Relaxed structures from a DFT study of the reaction Mg-O-H* + AlMe3 → Mg-O-AlMe2* + CH4 (next cycle's ligand exchange; following O-H* + MgCp2 → O-Mg(C5H5)* + CpH and then O-Mg(C5H5)* + H2O → O-Mg(OH)* + CpH; the grafted Mg is bonded to two O and one OH of the surface) on α-cristobalite SiO2(101) with 4.9 single silanols per nm²

They can include metastable forms, forms that only their symmetry keeps from distorting, and reference structures, such as a clean host or a free molecule. Many lattices were held, and may come from another functional. Learned potentials proposed many of the starting structures, and made any amorphous part.

A slab (16 H, 1 Mg, 65 O and 32 Si atoms), relaxed in r2SCAN+rVV10 with the first 40 atoms held:
114
Lattice="12.8567 0 0 -2.0524 12.6918 0 0 0 25" pbc="T T F"
H 7.08 2.814 6
H 3.353 5.987 6
H -0.375 9.16 6
H 8.755 12.333 6
H 1.73 0.184 6.474
H 10.859 3.357 6.474
H 7.132 6.53 6.474
H 3.405 9.703 6.474
O 5.86 1.102 7.332
O 2.133 4.275 7.332
O 11.262 7.448 7.332
O 7.535 10.621 7.332
Si 6.589 2.542 7.355
Si 2.862 5.715 7.355
Si -0.866 8.888 7.355
Si 8.264 12.061 7.355
Si 2.254 0.295 7.843
O 9.267 0.518 7.774
Si 11.383 3.467 7.843
O 5.539 3.691 7.774
Si 7.656 6.64 7.843
O 1.812 6.864 7.774
Si 3.929 9.813 7.843
O 10.941 10.037 7.774
O 0 2.816 7.898
O 9.129 5.989 7.898
O 5.402 9.162 7.898
O 1.675 12.335 7.898
Si 5.232 0.017 8.345
O 2.383 1.84 8.29
Si 1.505 3.19 8.345
O 11.512 5.013 8.29
Si 10.634 6.363 8.345
O 7.785 8.186 8.29
Si 6.907 9.536 8.345
O 4.058 11.358 8.29
O 7.806 2.577 8.414
O 4.078 5.75 8.414
O 0.351 8.923 8.414
O 9.481 12.096 8.414
Si 9.11 1.722 8.848
O 10.408 2.679 8.866
Si 5.378 4.896 8.855
O 6.682 5.849 8.864
Si 1.649 8.062 8.853
O 2.953 9.02 8.864
Si 10.778 11.235 8.856
O -0.776 12.193 8.863
O 1.51 3.838 9.816
O 10.652 7.012 9.82
O 6.945 10.184 9.82
O 5.241 0.626 9.858
O 1.454 7.447 10.331
O 10.556 10.654 10.344
O 8.937 1.148 10.352
O 5.194 4.343 10.362
O 0.051 2.174 11.24
O 9.168 5.363 11.222
O 5.433 8.522 11.19
Si 6.249 9.915 11.238
O 1.626 11.711 11.235
Si 4.49 0.406 11.273
Si 0.83 3.598 11.255
Si 9.965 6.776 11.254
O 5.227 11.138 11.548
O -0.202 4.803 11.572
O 8.942 7.985 11.576
O 3.582 1.675 11.659
Si 9.403 1.392 11.884
Si 5.644 4.573 11.904
Si 1.901 7.709 11.868
Si 11.04 10.855 11.881
O 3.379 7.105 12.141
O -0.371 10.201 12.111
O 10.855 0.782 12.202
O 7.113 3.959 12.17
O 2.017 9.277 12.177
O -1.693 12.426 12.235
O 9.484 2.953 12.263
O 5.772 6.143 12.281
Si 12.426 1.129 12.394
O 1.99 3.647 12.37
Si 8.663 4.339 12.38
O 11.111 6.788 12.393
Si 4.916 7.509 12.359
O 7.37 9.945 12.399
Si 1.164 10.645 12.418
O 5.645 0.324 12.477
Si -0.417 5.921 12.729
Si 8.709 9.089 12.742
Si 5.03 12.263 12.667
O 8.294 0.608 12.794
Si 3.308 2.811 12.811
O 0.853 6.916 12.817
O 9.958 10.104 12.832
O 4.587 3.812 12.851
O -0.149 1.801 13.848
O 8.92 5.032 13.834
O 5.155 8.272 13.79
O 1.456 11.261 13.834
H 9.837 4.998 14.149
O -0.775 5.192 14.143
H 6.055 8.188 14.143
O 8.35 8.347 14.147
O 4.714 11.539 14.137
H 0.769 1.767 14.168
O 2.952 2.171 14.232
H 4.929 10.594 14.211
H -0.348 4.347 14.331
H 8.712 7.463 14.288
Mg 2.817 12.32 14.502
H 3.692 1.845 14.88
O 4.765 1.113 15.592
H 5.359 1.637 16.125

A slab (16 H, 1 Mg, 65 O and 32 Si atoms), relaxed in r2SCAN+rVV10 with the first 40 atoms held:
114
Lattice="12.8567 0 0 -2.0524 12.6918 0 0 0 25" pbc="T T F"
H 7.08 2.814 6
H 3.353 5.987 6
H -0.375 9.16 6
H 8.755 12.333 6
H 1.73 0.184 6.474
H 10.859 3.357 6.474
H 7.132 6.53 6.474
H 3.405 9.703 6.474
O 5.86 1.102 7.332
O 2.133 4.275 7.332
O 11.262 7.448 7.332
O 7.535 10.621 7.332
Si 6.589 2.542 7.355
Si 2.862 5.715 7.355
Si -0.866 8.888 7.355
Si 8.264 12.061 7.355
Si 2.254 0.295 7.843
O 9.267 0.518 7.774
Si 11.383 3.467 7.843
O 5.539 3.691 7.774
Si 7.656 6.64 7.843
O 1.812 6.864 7.774
Si 3.929 9.813 7.843
O 10.941 10.037 7.774
O 0 2.816 7.898
O 9.129 5.989 7.898
O 5.402 9.162 7.898
O 1.675 12.335 7.898
Si 5.232 0.017 8.345
O 2.383 1.84 8.29
Si 1.505 3.19 8.345
O 11.512 5.013 8.29
Si 10.634 6.363 8.345
O 7.785 8.186 8.29
Si 6.907 9.536 8.345
O 4.058 11.358 8.29
O 7.806 2.577 8.414
O 4.078 5.75 8.414
O 0.351 8.923 8.414
O 9.481 12.096 8.414
Si 9.107 1.719 8.846
Si 5.38 4.897 8.85
Si 10.775 11.235 8.849
O 10.409 2.674 8.865
O 6.683 5.847 8.867
Si 1.649 8.068 8.859
O 2.957 9.016 8.863
O -0.778 12.194 8.865
O 1.521 3.786 9.85
O 10.634 7.005 9.826
O 6.93 10.178 9.82
O 5.33 0.617 9.85
O 8.911 1.125 10.331
O 10.527 10.647 10.327
O 5.177 4.338 10.354
O 1.441 7.515 10.361
O 1.723 11.626 11.146
Si 4.582 0.316 11.24
O 0.005 2.178 11.303
Si 0.84 3.565 11.291
O 9.212 5.362 11.289
Si 9.981 6.788 11.286
O 5.455 8.536 11.254
Si 6.262 9.941 11.263
O 3.614 1.588 11.54
O -0.119 4.804 11.639
O 8.963 7.988 11.635
O 5.246 11.169 11.564
Si 11.057 10.834 11.845
Si 9.356 1.356 11.867
Si 5.68 4.553 11.88
Si 1.928 7.741 11.896
O -0.34 10.189 11.987
O 10.803 0.682 12.149
O 7.139 3.915 12.1
O 3.396 7.094 12.089
O 9.524 2.92 12.217
O -1.689 12.413 12.208
O 5.757 6.104 12.303
O 2.04 9.291 12.312
Si 12.355 1.066 12.362
O 2.008 3.493 12.428
Si 8.683 4.293 12.39
O 11.166 6.799 12.386
Si 4.93 7.493 12.388
O 7.417 9.962 12.387
Si 1.165 10.667 12.384
O 5.624 0.279 12.533
Si 3.395 2.718 12.667
O 8.241 0.65 12.797
O 4.635 3.72 12.815
Si -0.375 5.95 12.766
Si 8.743 9.117 12.791
O 10.019 10.107 12.842
Si 5.042 12.199 12.792
O 0.899 6.932 12.852
O 1.277 11.463 13.737
O -0.204 1.732 13.84
O 8.818 4.88 13.89
O 5.216 8.109 13.862
H 4.986 9.032 14.049
O 3.265 1.877 14.112
O -0.723 5.24 14.189
H 9.689 5.157 14.2
O 4.941 11.38 14.164
H 2.334 1.72 14.335
O 8.569 8.472 14.259
Mg 4.414 0.145 14.378
H -0.302 4.396 14.377
H 7.705 8.094 14.46
H 12.25 1.276 14.586
H 4.58 11.93 14.966
O 5.713 0.165 15.697
H 6.021 0.718 16.411

A slab (16 H, 1 Mg, 65 O and 32 Si atoms), relaxed in r2SCAN+rVV10 with the first 40 atoms held:
114
Lattice="12.8567 0 0 -2.0524 12.6918 0 0 0 25" pbc="T T F"
H 7.08 2.814 6
H 3.353 5.987 6
H -0.375 9.16 6
H 8.755 12.333 6
H 1.73 0.184 6.474
H 10.859 3.357 6.474
H 7.132 6.53 6.474
H 3.405 9.703 6.474
O 5.86 1.102 7.332
O 2.133 4.275 7.332
O 11.262 7.448 7.332
O 7.535 10.621 7.332
Si 6.589 2.542 7.355
Si 2.862 5.715 7.355
Si -0.866 8.888 7.355
Si 8.264 12.061 7.355
Si 2.254 0.295 7.843
O 9.267 0.518 7.774
Si 11.383 3.467 7.843
O 5.539 3.691 7.774
Si 7.656 6.64 7.843
O 1.812 6.864 7.774
Si 3.929 9.813 7.843
O 10.941 10.037 7.774
O 0 2.816 7.898
O 9.129 5.989 7.898
O 5.402 9.162 7.898
O 1.675 12.335 7.898
Si 5.232 0.017 8.345
O 2.383 1.84 8.29
Si 1.505 3.19 8.345
O 11.512 5.013 8.29
Si 10.634 6.363 8.345
O 7.785 8.186 8.29
Si 6.907 9.536 8.345
O 4.058 11.358 8.29
O 7.806 2.577 8.414
O 4.078 5.75 8.414
O 0.351 8.923 8.414
O 9.481 12.096 8.414
Si 9.105 1.722 8.841
Si 5.382 4.896 8.84
O 10.411 2.672 8.865
O 6.681 5.852 8.865
Si 1.648 8.065 8.861
O 2.955 9.016 8.864
Si 10.775 11.235 8.856
O -0.776 12.192 8.866
O 5.303 0.629 9.845
O 10.678 7.019 9.814
O 6.883 10.176 9.833
O 1.546 3.763 9.861
O 8.879 1.146 10.327
O 5.214 4.291 10.326
O 10.525 10.67 10.345
O 1.447 7.481 10.353
Si 4.565 0.314 11.237
O 9.226 5.326 11.181
Si 10.005 6.746 11.247
O 1.742 11.602 11.152
O 0.055 2.12 11.295
Si 0.885 3.509 11.31
O 5.443 8.55 11.304
Si 6.258 9.944 11.304
O 3.571 1.553 11.58
O -0.101 4.736 11.647
O 8.969 7.929 11.595
O 5.272 11.167 11.705
Si 9.38 1.37 11.844
Si 5.717 4.553 11.84
Si 1.929 7.693 11.892
Si 11.054 10.812 11.873
O -0.336 10.18 11.988
O 10.811 0.657 12.055
O 7.176 3.922 12.115
O 3.396 7.044 12.095
O 9.578 2.931 12.211
O 5.812 6.114 12.192
Si 8.728 4.299 12.336
O 2.032 9.244 12.286
O -1.719 12.371 12.316
Si 12.347 1.048 12.37
O 11.163 6.733 12.375
Si 4.925 7.458 12.393
O 7.451 9.936 12.393
Si 1.18 10.629 12.379
O 5.634 0.327 12.497
O 2.038 3.454 12.466
Si 3.445 2.706 12.699
O 8.269 0.708 12.808
O 4.648 3.771 12.777
Si -0.371 5.887 12.758
O 0.892 6.883 12.845
Si 8.747 9.041 12.756
O 10.03 10.019 12.846
Si 5.045 12.291 12.839
O 1.321 11.393 13.744
O 12.513 1.788 13.82
O 8.959 4.994 13.794
O 5.065 8.013 13.902
O 3.532 1.892 14.15
H 9.873 4.983 14.119
O -0.747 5.17 14.177
H 5.938 8.271 14.22
O 8.409 8.309 14.167
H -0.367 4.297 14.331
H 8.665 7.383 14.258
O 4.825 11.691 14.308
Mg 4.51 0.028 14.372
H 12.434 1.234 14.601
H 3.996 2.371 14.852
H 4.588 12.342 15.059
O 5.611 0.65 15.753
H 5.618 0.627 16.708

A slab (16 H, 1 Mg, 65 O and 32 Si atoms), relaxed in r2SCAN+rVV10 with the first 40 atoms held:
114
Lattice="12.8567 0 0 -2.0524 12.6918 0 0 0 27.5" pbc="T T F"
H 7.08 2.814 6
H 3.353 5.987 6
H -0.375 9.16 6
H 8.755 12.333 6
H 1.73 0.184 6.474
H 10.859 3.357 6.474
H 7.132 6.53 6.474
H 3.405 9.703 6.474
O 5.86 1.102 7.332
O 2.133 4.275 7.332
O 11.262 7.448 7.332
O 7.535 10.621 7.332
Si 6.589 2.542 7.355
Si 2.862 5.715 7.355
Si -0.866 8.888 7.355
Si 8.264 12.061 7.355
Si 2.254 0.295 7.843
O 9.267 0.518 7.773
Si 11.383 3.467 7.843
O 5.539 3.691 7.773
Si 7.656 6.64 7.843
O 1.812 6.864 7.773
Si 3.929 9.813 7.843
O 10.941 10.037 7.773
O 0 2.816 7.898
O 9.129 5.989 7.898
O 5.402 9.162 7.898
O 1.675 12.335 7.898
Si 5.232 0.017 8.345
O 2.383 1.84 8.29
Si 1.505 3.19 8.345
O 11.512 5.013 8.29
Si 10.634 6.363 8.345
O 7.785 8.186 8.29
Si 6.907 9.536 8.345
O 4.058 11.358 8.29
O 7.806 2.577 8.414
O 4.078 5.75 8.414
O 0.351 8.923 8.414
O 9.481 12.096 8.414
Si 9.11 1.722 8.848
O 10.407 2.68 8.866
Si 5.379 4.895 8.855
O 6.681 5.85 8.864
Si 1.649 8.063 8.853
O 2.953 9.02 8.864
Si 10.778 11.235 8.855
O -0.776 12.193 8.864
O 1.509 3.836 9.817
O 10.65 7.012 9.82
O 6.944 10.184 9.819
O 5.241 0.628 9.857
O 1.455 7.449 10.332
O 10.556 10.651 10.343
O 8.94 1.144 10.351
O 5.196 4.341 10.362
O 0.046 2.18 11.248
O 9.162 5.37 11.229
O 5.432 8.525 11.193
Si 6.248 9.918 11.238
O 1.626 11.714 11.237
Si 4.489 0.409 11.273
Si 0.828 3.602 11.257
Si 9.962 6.781 11.254
O 5.226 11.142 11.549
O -0.2 4.811 11.572
O 8.942 7.993 11.577
O 3.58 1.678 11.657
Si 9.405 1.392 11.883
Si 5.645 4.572 11.904
Si 1.904 7.712 11.868
Si 11.043 10.856 11.879
O 3.38 7.106 12.143
O -0.369 10.2 12.108
O 10.855 0.781 12.206
O 7.114 3.957 12.175
O 2.021 9.28 12.177
O -1.69 12.428 12.226
O 9.487 2.955 12.252
O 5.773 6.143 12.275
Si 12.427 1.128 12.397
O 1.989 3.65 12.372
Si 8.664 4.338 12.382
O 11.11 6.793 12.393
Si 4.918 7.508 12.359
O 7.37 9.951 12.399
Si 1.165 10.646 12.418
O 5.645 0.329 12.476
Si -0.418 5.929 12.728
Si 8.709 9.097 12.742
Si 5.029 12.268 12.666
O 8.294 0.612 12.793
Si 3.307 2.814 12.811
O 0.853 6.923 12.819
O 9.96 10.11 12.833
O 4.586 3.814 12.851
O 8.925 5.02 13.84
O 5.16 8.266 13.793
O 1.454 11.261 13.836
O -0.146 1.788 13.856
O -0.777 5.202 14.143
H 6.06 8.181 14.144
O 8.349 8.357 14.148
O 4.711 11.545 14.137
H 0.774 1.757 14.17
O 2.952 2.172 14.232
H 9.844 4.986 14.151
H 4.935 10.603 14.217
H -0.329 4.373 14.35
H 8.73 7.484 14.304
Mg 2.816 12.316 14.505
H 3.691 1.843 14.881
O 4.76 1.111 15.591
H 5.33 1.62 16.163

A slab (1 Al, 3 C, 25 H, 1 Mg, 65 O and 32 Si atoms), relaxed in r2SCAN+rVV10 with the first 40 atoms held:
127
Lattice="12.8567 0 0 -2.0524 12.6918 0 0 0 27.5" pbc="T T F"
H 7.08 2.814 6
H 3.353 5.987 6
H -0.375 9.16 6
H 8.755 12.333 6
H 1.73 0.184 6.474
H 10.859 3.357 6.474
H 7.132 6.53 6.474
H 3.405 9.703 6.474
O 5.86 1.102 7.332
O 2.133 4.275 7.332
O 11.262 7.448 7.332
O 7.535 10.621 7.332
Si 6.589 2.542 7.355
Si 2.862 5.715 7.355
Si -0.866 8.888 7.355
Si 8.264 12.061 7.355
Si 2.254 0.294 7.843
O 9.266 0.518 7.774
Si 11.383 3.467 7.843
O 5.539 3.691 7.774
Si 7.656 6.64 7.843
O 1.812 6.864 7.774
Si 3.929 9.813 7.843
O 10.942 10.037 7.774
O 0 2.816 7.898
O 9.129 5.989 7.898
O 5.402 9.162 7.898
O 1.675 12.335 7.898
Si 5.232 0.017 8.345
O 2.383 1.84 8.29
Si 1.505 3.19 8.345
O 11.512 5.013 8.29
Si 10.634 6.363 8.345
O 7.785 8.186 8.29
Si 6.907 9.536 8.345
O 4.058 11.358 8.29
O 7.806 2.577 8.414
O 4.078 5.75 8.414
O 0.351 8.923 8.414
O 9.48 12.096 8.414
Si 9.104 1.722 8.844
Si 5.376 4.896 8.835
O 10.41 2.671 8.869
O 6.682 5.845 8.868
Si 1.652 8.065 8.858
O 2.955 9.02 8.862
Si 10.778 11.235 8.858
O -0.776 12.195 8.866
O 5.309 0.654 9.826
O 10.678 6.975 9.838
O 6.891 10.191 9.83
O 1.541 3.765 9.863
O 8.875 1.149 10.337
O 5.14 4.287 10.306
O 1.483 7.476 10.349
O 10.561 10.669 10.355
O 1.755 11.606 11.114
Si 4.557 0.324 11.203
O 0.075 2.136 11.319
Si 0.91 3.524 11.331
O 9.282 5.304 11.302
Si 10.072 6.717 11.309
O 5.546 8.479 11.274
Si 6.301 9.903 11.304
O 3.563 1.546 11.56
O 9.039 7.912 11.647
O -0.065 4.752 11.693
O 5.258 11.074 11.749
Si 9.41 1.335 11.849
Si 5.721 4.487 11.796
O 7.174 3.795 11.913
Si 1.999 7.708 11.875
Si 11.105 10.816 11.879
O 10.851 0.638 12.016
O -0.285 10.187 12.017
O 3.467 7.052 12.078
O 5.866 6.037 12.192
O 2.117 9.266 12.238
O 9.555 2.879 12.289
Si 8.671 4.238 12.348
O -1.669 12.377 12.312
O 5.671 0.349 12.418
Si 12.378 1.043 12.373
O 11.239 6.721 12.422
Si 5.01 7.403 12.373
O 7.502 9.938 12.381
Si 1.244 10.634 12.365
O 2.077 3.458 12.47
Si 3.463 2.678 12.701
O 8.34 0.588 12.819
O 4.689 3.716 12.778
Si -0.268 5.908 12.823
O 0.967 6.94 12.848
Si 8.799 9.051 12.773
Si 5.033 12.285 12.775
O 10.08 10.032 12.86
O 1.449 11.399 13.722
O 12.497 1.754 13.838
O 8.717 4.928 13.816
O 5.2 7.987 13.87
O 3.564 1.814 14.117
H 6.106 8.093 14.192
O 8.416 8.364 14.198
O -0.386 5.255 14.296
O 4.591 11.865 14.298
H 12.146 4.351 14.354
H 8.825 7.514 14.401
Mg 2.612 12.667 14.437
H 7.117 2.398 14.511
H 8.28 4.415 14.518
H 12.473 1.182 14.609
H 3.747 2.317 14.922
H 5.19 11.935 15.067
C 7.086 2.727 15.558
H 6.456 3.624 15.616
H 8.112 3.011 15.84
H 6.633 12.5 16.026
O 4.985 0.6 16.244
Al 6.591 1.304 16.883
C 5.914 12.529 16.862
H 4.403 0.363 16.971
H 5.531 11.508 17.009
H 8.605 0.01 17.739
C 6.135 1.937 18.692
H 5.311 2.662 18.694
H 6.979 2.433 19.185
H 5.836 1.119 19.361

A slab (1 Al, 3 C, 25 H, 1 Mg, 65 O and 32 Si atoms), relaxed in r2SCAN+rVV10 with the first 40 atoms held:
127
Lattice="12.8567 0 0 -2.0524 12.6918 0 0 0 27.5" pbc="T T F"
H 7.08 2.814 6
H 3.353 5.987 6
H -0.375 9.16 6
H 8.755 12.333 6
H 1.73 0.184 6.474
H 10.859 3.357 6.474
H 7.132 6.53 6.474
H 3.405 9.703 6.474
O 5.86 1.102 7.332
O 2.133 4.275 7.332
O 11.262 7.448 7.332
O 7.535 10.621 7.332
Si 6.589 2.542 7.355
Si 2.862 5.715 7.355
Si -0.866 8.888 7.355
Si 8.264 12.061 7.355
Si 2.254 0.294 7.843
O 9.266 0.518 7.774
Si 11.383 3.467 7.843
O 5.539 3.691 7.774
Si 7.656 6.64 7.843
O 1.812 6.864 7.774
Si 3.929 9.813 7.843
O 10.942 10.037 7.774
O 0 2.816 7.898
O 9.129 5.989 7.898
O 5.402 9.162 7.898
O 1.675 12.335 7.898
Si 5.232 0.017 8.345
O 2.383 1.84 8.29
Si 1.505 3.19 8.345
O 11.512 5.013 8.29
Si 10.634 6.363 8.345
O 7.785 8.186 8.29
Si 6.907 9.536 8.345
O 4.058 11.358 8.29
O 7.806 2.577 8.414
O 4.078 5.75 8.414
O 0.351 8.923 8.414
O 9.48 12.096 8.414
Si 9.106 1.723 8.849
Si 5.375 4.896 8.845
O 10.409 2.674 8.868
O 6.682 5.845 8.867
Si 1.651 8.064 8.854
O 2.954 9.021 8.862
Si 10.779 11.235 8.858
O -0.776 12.193 8.863
O 5.299 0.63 9.84
O 1.515 3.799 9.842
O 10.675 6.989 9.83
O 6.91 10.187 9.826
O 5.147 4.325 10.336
O 1.474 7.461 10.338
O 8.897 1.169 10.356
O 10.561 10.662 10.351
Si 4.511 0.393 11.221
O 9.215 5.334 11.243
O 5.486 8.489 11.231
O 1.672 11.689 11.19
O 0.031 2.154 11.267
Si 0.85 3.557 11.292
Si 10.025 6.74 11.281
Si 6.266 9.903 11.271
O 3.57 1.662 11.512
O -0.142 4.782 11.637
O 8.999 7.949 11.598
O 5.224 11.097 11.651
Si 9.371 1.376 11.889
Si 5.653 4.52 11.856
Si 1.943 7.725 11.87
Si 11.067 10.846 11.885
O 7.118 3.865 12.031
O 10.818 0.725 12.141
O 3.412 7.09 12.132
O -0.331 10.212 12.082
O 2.071 9.291 12.187
O 9.482 2.926 12.324
O 5.794 6.076 12.269
O -1.7 12.416 12.267
O 5.633 0.375 12.449
Si 12.373 1.096 12.39
O 2.005 3.526 12.429
Si 8.64 4.309 12.352
O 11.167 6.731 12.42
Si 4.955 7.456 12.376
O 7.425 9.927 12.394
Si 1.204 10.655 12.402
Si 3.366 2.713 12.741
Si 8.754 9.063 12.749
Si 4.991 12.27 12.718
O 8.27 0.604 12.813
O 4.618 3.744 12.825
Si -0.332 5.916 12.79
O 0.894 6.964 12.828
O 10.008 10.073 12.843
O 8.803 5.087 13.772
O 5.19 8.152 13.835
O 1.472 11.314 13.803
O 12.538 1.763 13.867
O 3.222 1.868 14.104
H 6.106 8.135 14.152
O 8.395 8.321 14.156
O 4.606 11.667 14.212
H 0.565 1.729 14.254
H 12.121 4.325 14.3
O -0.434 5.238 14.255
H 8.784 7.446 14.286
H 4.751 10.722 14.36
Mg 2.639 12.613 14.443
H 8.477 4.614 14.555
H 3.92 1.89 14.88
H 6.832 3.685 14.931
H 4.439 4.542 15.302
H 8.146 2.68 15.576
O 4.98 1.27 15.71
C 7.292 3.31 15.853
H 3.21 5.475 16.173
C 3.979 4.708 16.277
H 7.652 4.149 16.458
H 3.504 3.791 16.633
Al 5.896 2.251 16.736
H 4.727 5.049 16.994
C 5.639 2.232 18.662
H 4.596 2.04 18.929
H 6.232 1.436 19.128
H 5.942 3.169 19.14

A slab (1 Al, 3 C, 25 H, 1 Mg, 65 O and 32 Si atoms), relaxed in r2SCAN+rVV10 with the first 40 atoms held:
127
Lattice="12.8567 0 0 -2.0524 12.6918 0 0 0 27.5" pbc="T T F"
H 7.08 2.814 6
H 3.353 5.987 6
H -0.375 9.16 6
H 8.755 12.333 6
H 1.73 0.184 6.474
H 10.859 3.357 6.474
H 7.132 6.53 6.474
H 3.405 9.703 6.474
O 5.86 1.102 7.332
O 2.133 4.275 7.332
O 11.262 7.448 7.332
O 7.535 10.621 7.332
Si 6.589 2.542 7.355
Si 2.862 5.715 7.355
Si -0.866 8.888 7.355
Si 8.264 12.061 7.355
Si 2.254 0.295 7.843
O 9.267 0.518 7.773
Si 11.383 3.467 7.843
O 5.539 3.691 7.773
Si 7.656 6.64 7.843
O 1.812 6.864 7.773
Si 3.929 9.813 7.843
O 10.941 10.037 7.773
O 0 2.816 7.898
O 9.129 5.989 7.898
O 5.402 9.162 7.898
O 1.675 12.335 7.898
Si 5.232 0.017 8.345
O 2.383 1.84 8.29
Si 1.505 3.19 8.345
O 11.512 5.013 8.29
Si 10.634 6.363 8.345
O 7.785 8.186 8.29
Si 6.907 9.536 8.345
O 4.058 11.358 8.29
O 7.806 2.577 8.414
O 4.078 5.75 8.414
O 0.351 8.923 8.414
O 9.481 12.096 8.414
Si 9.102 1.72 8.849
Si 5.377 4.898 8.837
O 10.409 2.67 8.868
O 6.684 5.846 8.867
Si 1.651 8.066 8.856
O 2.956 9.02 8.862
Si 10.778 11.235 8.858
O -0.775 12.193 8.864
O 5.313 0.635 9.837
O 10.67 6.975 9.837
O 6.922 10.194 9.82
O 1.52 3.761 9.866
O 8.861 1.153 10.344
O 5.139 4.325 10.321
O 1.475 7.482 10.348
O 10.562 10.66 10.35
O 1.739 11.616 11.143
Si 4.552 0.331 11.216
O 5.533 8.457 11.201
O 0.029 2.118 11.291
Si 0.862 3.507 11.324
O 9.272 5.282 11.281
Si 10.048 6.706 11.299
Si 6.289 9.883 11.263
O 3.569 1.563 11.552
O 9.005 7.897 11.632
O 5.222 11.051 11.649
O -0.105 4.743 11.688
Si 5.681 4.514 11.828
Si 9.361 1.325 11.872
Si 1.97 7.713 11.878
Si 11.081 10.818 11.882
O 10.81 0.65 12.047
O 7.136 3.833 11.961
O -0.307 10.196 12.046
O 3.447 7.08 12.09
O 9.488 2.866 12.327
O 5.829 6.06 12.265
O 2.089 9.27 12.254
O -1.694 12.383 12.297
Si 12.341 1.042 12.382
Si 8.649 4.253 12.362
O 11.209 6.716 12.417
Si 4.989 7.441 12.353
O 7.454 9.912 12.379
Si 1.222 10.643 12.39
O 5.66 0.345 12.453
O 2.019 3.429 12.471
Si 3.42 2.677 12.711
Si 5.005 12.209 12.737
O 8.284 0.543 12.812
O 4.626 3.74 12.775
Si -0.299 5.902 12.817
O 0.946 6.924 12.838
Si 8.767 9.036 12.759
O 10.04 10.025 12.841
O 8.746 4.985 13.807
O 5.206 8.158 13.803
O 1.449 11.39 13.753
O 12.41 1.703 13.866
O 3.492 1.813 14.116
H 6.113 8.138 14.146
O 8.381 8.336 14.178
O 4.619 11.603 14.216
O -0.404 5.275 14.301
H 4.681 10.644 14.327
Mg 4.609 0.053 14.402
H 0.304 1.483 14.424
H 11.891 4.505 14.427
H 8.793 7.484 14.369
H 6.59 3.177 14.543
H 8.21 4.574 14.512
H 3.571 2.358 14.954
C 6.699 3.453 15.599
H 3.26 4.042 15.633
H 6.562 4.54 15.682
H 7.714 3.194 15.931
O 5.229 0.783 16.069
C 3.517 3.392 16.482
H 5.751 0.211 16.638
Al 5.331 2.523 16.721
H 2.619 2.819 16.747
H 3.631 4.11 17.309
C 5.803 2.304 18.619
H 6.721 1.717 18.764
H 5.985 3.268 19.11
H 5.017 1.806 19.199

A slab (1 Al, 3 C, 25 H, 1 Mg, 65 O and 32 Si atoms), relaxed in r2SCAN+rVV10 with the first 40 atoms held:
127
Lattice="12.8567 0 0 -2.0524 12.6918 0 0 0 27.5" pbc="T T F"
H 7.08 2.814 6
H 3.353 5.987 6
H -0.375 9.16 6
H 8.755 12.333 6
H 1.73 0.184 6.474
H 10.859 3.357 6.474
H 7.132 6.53 6.474
H 3.405 9.703 6.474
O 5.86 1.102 7.332
O 2.133 4.275 7.332
O 11.262 7.448 7.332
O 7.535 10.621 7.332
Si 6.589 2.542 7.355
Si 2.862 5.715 7.355
Si -0.866 8.888 7.355
Si 8.264 12.061 7.355
Si 2.254 0.295 7.843
O 9.267 0.518 7.773
Si 11.383 3.467 7.843
O 5.539 3.691 7.773
Si 7.656 6.64 7.843
O 1.812 6.864 7.773
Si 3.929 9.813 7.843
O 10.941 10.037 7.773
O 0 2.816 7.898
O 9.129 5.989 7.898
O 5.402 9.162 7.898
O 1.675 12.335 7.898
Si 5.232 0.017 8.345
O 2.383 1.84 8.29
Si 1.505 3.19 8.345
O 11.512 5.013 8.29
Si 10.634 6.363 8.345
O 7.785 8.186 8.29
Si 6.907 9.536 8.345
O 4.058 11.358 8.29
O 7.806 2.577 8.414
O 4.078 5.75 8.414
O 0.351 8.923 8.414
O 9.481 12.096 8.414
Si 9.103 1.721 8.845
Si 5.382 4.897 8.844
O 10.41 2.67 8.867
O 6.682 5.852 8.864
Si 1.65 8.064 8.859
O 2.955 9.018 8.863
Si 10.778 11.236 8.858
O -0.777 12.195 8.865
O 5.292 0.649 9.829
O 10.664 7 9.824
O 6.892 10.193 9.825
O 1.531 3.762 9.863
O 8.867 1.144 10.334
O 5.207 4.32 10.339
O 1.46 7.475 10.349
O 10.556 10.665 10.351
O 1.72 11.633 11.136
Si 4.528 0.354 11.211
O 9.247 5.287 11.22
O 5.472 8.492 11.222
O 0.035 2.137 11.311
Si 0.876 3.522 11.32
Si 10.003 6.721 11.264
Si 6.253 9.905 11.274
O 3.546 1.592 11.541
O 8.955 7.903 11.604
O -0.101 4.761 11.655
O 5.206 11.078 11.689
Si 9.373 1.327 11.857
Si 5.696 4.543 11.865
Si 1.936 7.712 11.886
Si 11.067 10.816 11.886
O 10.816 0.642 12.048
O 7.16 3.916 12.114
O 3.406 7.075 12.12
O -0.319 10.205 12.056
O 2.057 9.268 12.247
O 9.526 2.878 12.273
O 5.804 6.101 12.263
O -1.717 12.376 12.322
O 5.65 0.391 12.421
Si 12.346 1.053 12.383
Si 8.711 4.271 12.372
O 11.162 6.746 12.389
Si 4.945 7.466 12.372
O 7.431 9.924 12.379
Si 1.214 10.659 12.386
O 2.021 3.473 12.478
Si 3.416 2.693 12.717
Si 8.737 9.035 12.744
Si 4.983 12.269 12.743
O 8.294 0.566 12.802
O 4.621 3.76 12.781
Si -0.362 5.91 12.77
O 0.897 6.916 12.844
O 10.021 10.011 12.832
O 1.461 11.403 13.743
O 12.498 1.775 13.838
O 8.937 4.975 13.824
O 5.161 8.166 13.828
O 3.479 1.818 14.108
H 9.835 4.919 14.182
O -0.727 5.219 14.2
H 6.065 8.136 14.173
O 8.362 8.324 14.161
O 4.558 11.745 14.245
H 6.246 2.067 14.317
H 8.715 7.44 14.321
H -0.248 4.419 14.442
Mg 4.615 0.037 14.489
H 4.714 10.827 14.497
H 12.506 1.209 14.614
H 3.546 2.334 14.955
C 6.541 2.193 15.37
H 6.903 3.231 15.398
H 7.422 1.56 15.53
H 3.652 4.035 15.769
O 4.54 0.326 16.39
C 3.647 3.31 16.597
H 2.624 2.917 16.682
Al 5.185 1.997 16.827
H 1.95 12.523 17.01
H 3.77 3.94 17.488
C 5.862 1.984 18.671
H 6.616 1.205 18.836
H 6.331 2.936 18.946
H 5.066 1.815 19.408
